## Si2N2O (amorphous), reaction Si-N + HF → Si-F + H-N of one molecule with one Si-N bond, one bond chosen for a low-lying TS, d(Si–N) = 1.75 Å, ∠Si–N–Si = 115° and 154° from this bond, 4 N on the attacked Si, 3 Si on the leaving N
PBE0-D3(BJ) on r2SCAN+rVV10 geometries results
remark: a learned potential made the glass; the attacked bond doesn't fully break
calculated gap of the cell at Γ (at the transition state): 6.01 eV
calculated gap of the cell at Γ (in the product): 5.79 eV

## amorphous SiCN:H with a hydrogen content of 21 at.% (simulation cell Si46N32C26H28), reaction Si-N + H2O → Si-OH + H-N of one molecule with one Si-N bond, scission of a representative 1.79 Å bond, with 4 N around the attacked silicon and 3 Si around the leaving nitrogen, whose other bonds lie 115° and 124° from it
PBE0-D3(BJ) on r2SCAN+rVV10 geometries results
remark: the glass is a bond-switching model; this glass's gap and easiest reactions may be those of defects
calculated gap of the cell at Γ (before the molecule comes): 4.65 eV
calculated gap of the cell at Γ (with the molecule beside it, before it reacts): 4.77 eV
calculated gap of the cell at Γ (at the transition state): 4.63 eV
calculated gap of the cell at Γ (in the product): 4.53 eV

## SiO2 (amorphous), reaction Si-O + HCl → Si-Cl + H-O of one molecule with one Si-O bond, representative scissile bond of 1.62 Å, attacked Si center 4-fold coordinated by O, departing O 2-fold by Si with a bond angle of 140°
PBE0-D3(BJ) on r2SCAN+rVV10 geometries results
remark: a learned potential made the glass
calculated gap of the cell at Γ (before the molecule comes): 8.25 eV
calculated gap of the cell at Γ (with the molecule beside it, before it reacts): 8.06 eV

## Zn2SiO4 (amorphous), reaction Si-O + HF → Si-F + H-O of one molecule with one Si-O bond, single site picked for low TS energy, d(Si–O) = 1.6 Å, attacked Si coordination 4 O, leaving O coordination 1 Si + 1 Zn, ∠Si–O–Zn = 109°
PBE0-D3(BJ) on r2SCAN+rVV10 geometries results
remark: a learned potential made the glass; the molecule is no longer intact at the start
calculated gap of the cell at Γ (with the molecule beside it, before it reacts): 4.93 eV

## HfO2 (amorphous), reaction Hf-O + HF → Hf-F + H-O of one molecule with one Hf-O bond, one typical site with d(Hf–O) = 2.25 Å, CN(attacked Hf) = 7 O, CN(leaving O) = 4 Hf, ∠Hf–O–Hf = 94°, 102° and 125° to this bond
PBE0-D3(BJ) on r2SCAN+rVV10 geometries results
remark: a learned potential made the glass; the molecule splits at another bond first
calculated gap of the cell at Γ (in the product): 6.45 eV

## BSG (Si30B8O72, B:Si = 4:15), reaction Si-O + H2O → Si-OH + H-O of one molecule with one Si-O bond, representative scissile bond of 1.63 Å, attacked Si center 4-fold coordinated by O, departing O 2-fold by Si with a bond angle of 124°
r2SCAN+rVV10 results
remark: the glass is a bond-switching model
calculated gap of the cell at Γ (before the molecule comes): 6.21 eV
calculated gap of the cell at Γ (with the molecule beside it, before it reacts): 6.11 eV
calculated gap of the cell at Γ (in the product): 6.00 eV

## HfSiO4 (amorphous), reaction Hf-O + NH3 → Hf-NH2 + H-O of one molecule with one Hf-O bond, reaction at one typical 2.11 Å bond, where the attacked Hf has 6 O ligands and the departing O binds 1 Si and 2 Hf at 92° and 135° to that bond
PBE0-D3(BJ) on r2SCAN+rVV10 geometries results
remark: a learned potential made the glass
calculated gap of the cell at Γ (before the molecule comes): 6.57 eV
calculated gap of the cell at Γ (with the molecule beside it, before it reacts): 6.55 eV

## amorphous silicon oxycarbide with 9% C and no H (modelled as Si42C10O64), reaction Si-C + NH3 → Si-NH2 + H-C of one molecule with one Si-C bond, at one 1.96 Å bond picked for a low product, with the attacked Si bonded to 3 O and 1 C, and the leaving C to 4 Si at angles of 105°, 106° and 127° to the bond
PBE0-D3(BJ) on r2SCAN+rVV10 geometries results
remark: the glass is a bond-switching model; the highest of 3 saddles; a higher saddle may lie on the way
calculated gap of the cell at Γ (at the transition state): 5.19 eV

## Ta3N5 (amorphous), reaction Ta-N + H2O → Ta-OH + H-N of one molecule with one Ta-N bond, one typical site with d(Ta–N) = 2.09 Å, CN(attacked Ta) = 5 N, CN(leaving N) = 4 Ta, ∠Ta–N–Ta = 97°, 99° and 148° to this bond
PBE0-D3(BJ) on r2SCAN+rVV10 geometries results
remark: a learned potential made the glass; the attacked bond doesn't fully break
calculated gap of the cell at Γ (at the transition state): 3.02 eV
calculated gap of the cell at Γ (in the product): 3.01 eV

## amorphous SiCN:H with a hydrogen content of 39 at.% (simulation cell Si36N22C28H54), reaction Si-N + CH3OH → Si-OCH3 + H-N of one molecule with one Si-N bond, at one Si–N bond (1.75 Å) chosen for its low-lying transition state, where the attacked Si has 1 H and 3 N neighbors and the leaving N has 3 Si, at 113° and 122° to the bond
r2SCAN+rVV10 results
remark: the glass is a bond-switching model
calculated gap of the cell at Γ (before the molecule comes): 3.94 eV
calculated gap of the cell at Γ (with the molecule beside it, before it reacts): 3.99 eV
calculated gap of the cell at Γ (in the product): 3.99 eV

## Hf2Si2O5N2 (amorphous), reaction Si-O + H2O → Si-OH + H-O of one molecule with one Si-O bond, one scissile bond of 1.64 Å, chosen for a low-energy TS, Si under attack linked to 3 O and 1 N, leaving-group O linked to 1 Si and 2 Hf at 90° and 138° to the scissile bond
PBE0-D3(BJ) on r2SCAN+rVV10 geometries results
remark: a learned potential made the glass; the attacked bond doesn't fully break
calculated gap of the cell at Γ (at the transition state): 4.99 eV
calculated gap of the cell at Γ (in the product): 5.01 eV

## H-containing amorphous SiBCN (8 at.% H, simulated as Si28B24N54C8H10), reaction B-C + HF → B-F + H-C of one molecule with one B-C bond, at one 1.64 Å bond picked for a low product, with the attacked B bonded to 1 N and 2 C, and the leaving C to 2 B and 2 Si at angles of 91°, 117° and 121° to the bond
PBE0-D3(BJ) on r2SCAN+rVV10 geometries results
remark: the glass is a bond-switching model; this glass's gap and easiest reactions may be those of defects
calculated gap of the cell at Γ (before the molecule comes): 3.82 eV

## amorphous Si40C44H60 (SiC:H, [H] = 42 at.%), reaction Si-CH3 + H2 → Si-H + CH4 of one molecule with one Si-CH3 bond, for cleavage of one typical Si–C bond of length 1.88 Å, Si center bound to 4 C, departing C bound to 3 H and 1 Si, angles at C of 106°, 108° and 120° to the bond
r2SCAN+rVV10 results
remark: the glass is a bond-switching model
calculated gap of the cell at Γ (before the molecule comes): 3.07 eV
calculated gap of the cell at Γ (with the molecule beside it, before it reacts): 3.08 eV
calculated gap of the cell at Γ (at the transition state): 3.02 eV
calculated gap of the cell at Γ (in the product): 3.05 eV

## a-Si:H with 10 at.% H (H12Si108 model), reaction Si-Si + HF → Si-F + H-Si of one molecule with one Si-Si bond, one bond picked for low E_TS, r = 2.45 Å, attacked Si coordination: 4 Si, leaving Si coordination: 4 Si at 102°/114°/118° to the bond
PBE0-D3(BJ) on r2SCAN+rVV10 geometries results
remark: a learned potential made the glass
calculated gap of the cell at Γ (before the molecule comes): 2.44 eV
calculated gap of the cell at Γ (with the molecule beside it, before it reacts): 2.46 eV
calculated gap of the cell at Γ (in the product): 2.52 eV

## carbon-doped oxide (SiCOH) with one CH3 per Si (amorphous Si22C22O33H66 model), reaction Si-CH3 + H2O → Si-OH + CH4 of one molecule with one Si-CH3 bond, at a typical Si–C linkage of 1.84 Å, target Si bonded to 3 O and 1 C, leaving C to 3 H and 1 Si, with Si–C–X angles of 109°, 112° and 112°
PBE0-D3(BJ) on r2SCAN+rVV10 geometries results
remark: the glass is a bond-switching model
calculated gap of the cell at Γ (before the molecule comes): 7.60 eV
calculated gap of the cell at Γ (with the molecule beside it, before it reacts): 7.62 eV
calculated gap of the cell at Γ (at the transition state): 7.28 eV
calculated gap of the cell at Γ (in the product): 7.65 eV

## fluorosilicate glass (SiOF) with 7% F (modelled as Si36F8O68), reaction Si-F + HF → Si-F + HF of one molecule with one Si-F bond, at one 1.58 Å bond picked for a low transition state, with the attacked Si bonded to F at 1.58, O at 1.60, O at 1.61 and O at 1.61 Å, and the leaving F to Si at 1.58 Å, the 1st of 2 such
PBE0-D3(BJ) on r2SCAN+rVV10 geometries results
remark: the glass is a bond-switching model
calculated gap of the cell at Γ (before the molecule comes): 8.47 eV
calculated gap of the cell at Γ (with the molecule beside it, before it reacts): 8.47 eV
calculated gap of the cell at Γ (at the transition state): 8.44 eV
calculated gap of the cell at Γ (in the product): 8.47 eV